Computed values

dissociation of adsorbed SiH₃Cl into SiH₂Cl* and H* on Si-terminated CoSi₂(111) bearing 6.3 CH₂CHCH₂ per nm², surface cell area 1.12 nm²
functional: RPBE//rev-vdW-DF2
remark: not checked against measurements; the surface itself rearranges; the layer rearranges into a higher form than its reference, and a lower one may exist; the search may have missed a lower arrangement of the layer
reaction energy (each species adsorbed separately): 1.20 eV

H-terminated Ge(100)-(2×1) (one H per dimer atom), etch step (*Ge)2GeBr2 + Br2(g) → (*Ge)GeBr3 + *GeBr (Br2 breaking the Ge-Ge back bond; once the site has reacted with 1 HBr), 1.28 nm² surface cell
functional: r²SCAN+rVV10
remark: not checked against measurements
reaction energy (from the separated reactants to the product): -1.18 eV
reaction energy (from the separated reactants to the product, at the best site found): -1.42 eV

the reaction AlClF* → AlCl* + F* on Al/Ru-terminated RuAl(110)
functional: rev-vdW-DF2
remark: this method puts whole depositions too far uphill
reaction energy (each species adsorbed separately): 0.57 eV

bare monoclinic ZrO2(001), etch step *ZrF3 + HF(g) → *ZrF3-F + H (on 1 F) (HF splitting its H-F bond; once the site has reacted with 3 HF), 1.07 nm² cell
functional: HSE06-D3(BJ)//r²SCAN+rVV10
remark: not checked against measurements; other bonds change too; the product isn't quite the equation's; the surface is metastable, as it has a lower form
reaction energy (from the separated reactants to the product): -0.37 eV

loss of one H atom from adsorbed CH₃CH(CH₃)NH₂ to the surface, forming CH₃CH(CH₃)NH* and H*, on Al-terminated Ni₂Al₃(101̄1)
functional: RPBE//rev-vdW-DF2
remark: not checked against measurements
reaction energy (each species adsorbed separately): -0.83 eV

isomerization of cyclic C(CH)CHCHCHCH(ads) to CHCHCHCHCCH(ads) over Hf/N-terminated HfN (100)
functional: RPBE//rev-vdW-DF2
remark: not checked against measurements
reaction energy (each species adsorbed separately): 0.76 eV

reaction Ir(C2H4)(Cp)* → Ir(Cp)* + C2H4* on Ir(100)
functional: RPBE//rev-vdW-DF2
remark: this method puts whole depositions too far uphill; an adsorbate's ring lies on the surface, and has nearly left its metal
reaction energy (each species adsorbed separately): -0.82 eV

N₂H₄* → NH₂NH* + H* on Ru(0001) with 3.1 nm⁻² of preadsorbed N,N'-dimethylacetamidinate, 1.59 nm² cell, Me-amd: N,N'-dimethylacetamidinate
functional: optB88-vdW//rev-vdW-DF2
remark: not checked against measurements
reaction energy (each species adsorbed separately): -0.75 eV

elementary step cyclo[CCH₂CH₂CHCCH₂CHCH]* + O* -> cyclo[CCH₂CHCHCCH₂CHCH]* + OH* on the Rh(100) surface
functional: optB88-vdW//rev-vdW-DF2
remark: not checked against measurements
reaction energy (each species adsorbed separately): -0.21 eV

surface reaction PH₂_ads → PH_ads + H_ads on single-crystal Pt(111)
functional: rev-vdW-DF2
remark: not checked against measurements
reaction energy (each species adsorbed separately): -0.70 eV

the reaction SiF3N(CH3)2* → N(CH3)2* + SiF3* on Mo/Si-terminated tetragonal MoSi2(110)
functional: rev-vdW-DF2
remark: not checked against measurements
reaction energy (each species adsorbed separately): -0.51 eV

Ti(0001) + 3.4 Br nm⁻² (terrace), etch step *TiBr3 + *Br → TiBr4(g) (the Ti is an adatom, and takes Br from the terrace), 1.19 nm² surface cell
functional: rev-vdW-DF2//r²SCAN+rVV10
remark: not checked against measurements; its electronic state is in doubt; r2SCAN+rVV10's magnetism here may be an artefact; the initial surface has a lower form
reaction energy (to the separated products): 5.78 eV
reaction energy (to the adsorbed products, before desorption): 0.04 eV

surface reaction Al(CH₃)₂I* → Al(CH₃)₂* + I* on aluminum-terminated D023-ZrAl₃(110)
functional: optB88-vdW//rev-vdW-DF2
remark: this method puts whole depositions too far uphill
reaction energy (each species adsorbed separately): -0.21 eV

low-density amorphous form of SiO₂, reaction Si-O + NH3 → Si-NH2 + H-O of one molecule with one Si-O bond, minimum over the sampled bonds of this type
functional: r²SCAN+rVV10
remark: this method missed its lab check on reaction energies; the glass is a bond-switching model
reaction energy (from the free gas and the empty glass, negative if favourable): -0.17 eV

In₂O₃(111) (bixbyite, Ia-3, fluorinated surface, 3.4 F/nm²), ligand transfer F* + GaCl3 → Cl* + GaFCl2, which hands Cl to a top In atom (originally bonded to 3 O and 3 F), 1.78 nm² surface cell
functional: r²SCAN+rVV10
remark: not checked against measurements
reaction energy (from the separated reactants to the separated products): -0.04 eV
reaction energy (from the separated reactants to the adsorbed products, before desorption): -2.39 eV
desorption energy of the gaseous product: 2.35 eV

reaction Ti(CH3CH(CH3)O)* → Ti(CH3C(CH3)O)* + H* on Si/Ti-terminated Ti5Si3(0001)
functional: RPBE//rev-vdW-DF2
remark: this method puts whole depositions too far uphill; the program warned about an electronic state
reaction energy (each species adsorbed separately): -0.48 eV

loss of one H atom from adsorbed CH₂C(CH₂)NH₂ to the surface, forming CH₂C(CH₂)NH* and H*, on Al-terminated NiAl(100)
functional: optB88-vdW//rev-vdW-DF2
remark: not checked against measurements
reaction energy (each species adsorbed separately): -1.13 eV

clean amorphous Al₂O₃ surface, ligand transfer O* + COF2 → O-COF* + F*, which hands F to a top Al atom (originally bonded to 3 O), 1.11 nm² surface cell
functional: ωB97M-V//r²SCAN+rVV10
remark: not checked against measurements; a halogen has also taken the site of a surface O; one patch of a glass that a learned potential made
reaction energy (from the separated reactants to the product, at the best site found): -3.16 eV

the reaction SiIOCH3* → CH3O* + SiI* on Si-terminated ZrSi2(021) (axes c < a < b)
functional: rev-vdW-DF2
remark: not checked against measurements
reaction energy (each species adsorbed separately): -0.79 eV

CHCHNH₂* dissociation to CHCHNH* and H* on NiSi(010) with mixed Ni/Si termination (indexed with b < a < c)
functional: r²SCAN+rVV10//rev-vdW-DF2
remark: not checked against measurements
reaction energy (each species adsorbed separately): -0.58 eV

amorphous SnO₂ network, reaction Sn-O + H2O → Sn-OH + H-O of one molecule with one Sn-O bond, for cleavage of one 2.05 Å bond selected for a low transition-state energy, where the attacked Sn has 5 O neighbors and the departing O has 3 Sn neighbors, with angles of 106° and 126° to the bond at that O
functional: rev-vdW-DF2 on r²SCAN+rVV10 geometries
remark: the same calculation in r2SCAN+rVV10 missed its lab check on reaction energies; a learned potential made the glass; other bonds change too; the search is unsure in glasses with a metal; the attacked bond doesn't fully break
reaction energy (from the free gas and the empty glass, negative if favourable): -0.50 eV

the reaction CH2CHCH* → CHCHCH* + H* on Al/Cu-terminated θ-CuAl2(101)
functional: RPBE//rev-vdW-DF2
remark: not checked against measurements; the surface itself rearranges
reaction energy (each species adsorbed separately): 0.29 eV

Si(100)-(2×1), with one H on each dimer atom, reaction Si-H* + SiH3Me → Si-SiH2Me* + H2 (ligand exchange on a hydrogen-ended surface), 1.18 nm² cell
functional: HSE06-D3(BJ)//r²SCAN+rVV10 with a ωB97M-V cluster correction
remark: not checked against measurements; a state may be no true minimum
reaction energy (from the separated reactants to the adsorbed products, before desorption): -0.21 eV
desorption energy of the gaseous product: 0.06 eV

the reaction HfCp2Cl2* + H* → HfCpCl2* + CpH* on Si-terminated HfSi(210) (axes b < c < a)
functional: RPBE//rev-vdW-DF2
remark: this method puts whole depositions too far uphill
reaction energy (each species adsorbed separately): 0.02 eV